Task: estimate the r2SCAN+rVV10 with HSE06 band edges result for GaN(11$\bar{2}$0) [P6$_3$mc] deposited on SnO(001) [P4/nmm].
Answer: valence-band edge of GaN above that of SnO -1.08 eV and conduction-band edge of GaN above that of SnO 1.88 eV

Task: estimate the r2SCAN+rVV10 result for FeCl$_3$ (2L) (remark: this method failed a lab check: normal stiffness).
Answer: perpendicular interlayer spring constant per unit area (k$_⊥$) 46.7 GPa/nm

Q: What does r2SCAN give for the Rh$_2$Si/Si(111) contact, with segregated B?
A: The interfacial energy γ is 0.28 J m⁻².

Q: What does r2SCAN give for the ErAu/β-Ga$_2$O$_3$(100) contact?
A: The interfacial energy γ is -3.49 J m⁻².